{"compound": "glassy GeSe2", "system": "one HF molecule, at one supercell's bottleneck, with a closest H–Se contact of 2.36 Å and its centre 2.47 Å from the nearest atom of the empty host", "method": "r²SCAN on r²SCAN+rVV10 geometries", "remark": "not checked against measurements; a learned potential made the glass; what the saddle joins is unconfirmed; the top is approximate, as no saddle converged", "barrier to permeation (highest point of the easiest path through the glass, relative to the free gas) [eV]": 0.09, "barrier to diffusion (highest point of the easiest path through the glass, relative to the lowest site) [eV]": 0.52}